baddeleyite-type HfO<sub>2</sub>, nearest-neighbor Ba<sub>Hf</sub>–Mg<sub>Hf</sub> pair
functional: HSE
remark: the host may rearrange around Ba_Hf–Mg_Hf(0); the host may rearrange around Ba_Hf(0)
pair binding energy (neutral defects, energy released on pairing): 1.66 eV